compound & case & theory & remark & result \\
\hline
insertion channel of the gas-phase SiH2 + HfI4 reaction leading to Hf(SiH2I)I3 & - & ωB97X-D3(BJ) & - & Hf–I interatomic distance for the bond that reacts in the first reactant 2.64 Å; MBO of the reacting Hf–I bond in reactant 1 1.26; first reactant's Hirshfeld charge on hafnium 0.39 e \\
gaseous HfI(NMe2)2⁻ & singlet, anion of: bis(dimethylamido)iodohafnium & ωB97X-D3(BJ) & - & Hf-I internuclear distance 2.776 Å; distance from the hafnium centre to a ligand nitrogen atom 2.056 Å; smallest I–Hf–N valence angle 123 degrees; maximum I-Hf-N angle 132 degrees; N–Hf–N angle 104 degrees \\
gaseous HfI⁻ & triplet, anion of: hafnium monoiodide & ωB97X-D3(BJ) & - & Hf-I internuclear distance 2.803 Å \\
pre-reactive complex for HfI4 + Si(OOH)(OSiH3)3 → Hf(OOSi(OSiH3)3)I3 + HI (gas phase) & singlet; second reactant: a molecular model of a hydroperoxide; surface modeled: silica & ωB97X-D3(BJ) & - & Hf-I bond length (bond that breaks during the reaction) 2.79 Å; Mayer bond index of the Hf-I bond that the reaction cleaves 0.96; H-O bond length (bond that breaks during the reaction) 0.99 Å; Mayer bond index of the H-O bond that the reaction cleaves 0.89; Hf–O distance (bond formed in the reaction) 3.34 Å; Mayer bond index of the Hf-O bond that the reaction creates 0.03 \\
transition state of the gas-phase ligand exchange HfI4 + SiH3N(CH3)2 → Hf(N(CH3)2)I3 + SiH3I & via the spin-singlet route & ωB97X-D3(BJ) & - & d(Hf–I) of the breaking bond 2.93 Å; Mayer bond order of the scissile hafnium–iodine bond 0.54; d(Si–N) of the breaking bond 2.24 Å; Mayer bond order of the scissile silicon–nitrogen bond 0.40; d(Hf–N) of the forming bond 2.12 Å; Mayer bond order (MBO) of the Hf–N bond being formed 0.78 \\
transition state of the gas-phase reaction HfI4 + cyclo[NHSiH2NHSiH2] → Hf(cyclo[NSiH2NHSiH2])I3 + HI & singlet path; second reactant: a molecular model of a silazane ring of two Si; surface modeled: silicon nitride & ωB97X-D3(BJ) & - & d(Hf–I) of the breaking bond 3.21 Å; Mayer bond order of the scissile hafnium–iodine bond 0.37; d(H–N) of the breaking bond 1.70 Å; Mayer bond order of the scissile hydrogen–nitrogen bond 0.10; d(Hf–N) of the forming bond 2.02 Å; Mayer bond order (MBO) of the Hf–N bond being formed 1.01 \\
[HfI4···SiH(OSiH3)3]‡ transition state on the gas-phase pathway to HfHI3 + SiI(OSiH3)3 & singlet path; second reactant: a molecular model of a hydride; surface modeled: silica & ωB97X-D3(BJ) & another of the model's groups binds in the highest saddle, which may lie too low & d(Hf–I) of the breaking bond 2.92 Å; Mayer bond order of the scissile hafnium–iodine bond 0.59; d(Si–H) of the breaking bond 1.59 Å; Mayer bond order of the scissile silicon–hydrogen bond 0.54; d(Hf–H) of the forming bond 2.00 Å; Mayer bond order (MBO) of the Hf–H bond being formed 0.38 \\
the gas-phase reaction HfI4 + HOSiH2OSiH2OH → Hf(OSiH2OSiH2OH)I3 + HI & second reactant: a molecular model of a pair of neighbouring silanols; surface modeled: silica & ωB97X-D3(BJ) & - & Hf–I interatomic distance for the bond that reacts in the first reactant 2.64 Å; MBO of the reacting Hf–I bond in reactant 1 1.26; first reactant's Hirshfeld charge on hafnium 0.39 e; H-O distance (shorter reacting bond in the second reactant) 0.96 Å; H-O Mayer bond order (shorter reacting bond in the second reactant) 0.94; H-O distance (longer reacting bond in the second reactant) 0.97 Å \\